First-principles data

Calculations on tetragonal MoCrCo2 (P4/mmm) with r2SCAN yield a reflectance at 450 nm of 63 %, a reflectance at 550 nm of 62 %, a reflectance at 633 nm of 63 % and a reflectance at 650 nm of 63 %.
With r2SCAN+rVV10 shifted to the HSE06 gap, we obtain for monoclinic C4H8CdCl2N8 (P2_1/c) a long-wavelength refractive index of 1.76, an ε_∞ of 3.10, a 589 nm refractive index of 1.79, a long-wavelength birefringence of 0.380, an optical anisotropy Δn (589 nm) of 0.414 and an Abbe's number of 33.